We ran BEEF-vdW on TaMo₃Ru₁₀Co₂ (I4/mmm) (remark: doubtful: it includes the strain energy of another functional's geometry) and found that its ΔE_mix vs. P4/mmm Ta₂Ru₅Co and P4/mmm Mo₂Ru₅Co is -4.152 meV per atom.